[DD-PBE0 on HSE06 geometries] IGZO (P2/m), tin-vacancy pair (Sn_{In}–V_{Zn}), Ga and Zn ordered in rows, charge 0, spin 1/2, on the In site with 6 O at a mean 2.19 Å, about C1 symmetry (remark: this charge is never the stable one): net spin magnetization summed over all Ga sites = -0.01 electrons, net spin magnetization summed over all In sites = 0.00 electrons, net spin magnetization summed over all O sites = 1.01 electrons, net spin magnetization summed over all Sn sites = 0.00 electrons, net spin magnetization summed over all Zn sites = 0.01 electrons
[HSE06] gallium(III) nitride, antimony dopant on a gallium site (Sb_{Ga}), charge +1, spin 1/2, about C3v symmetry: net spin magnetization summed over all Ga sites = 0.06 electrons, net spin magnetization summed over all N sites = 0.75 electrons, net spin magnetization summed over all Sb sites = 0.19 electrons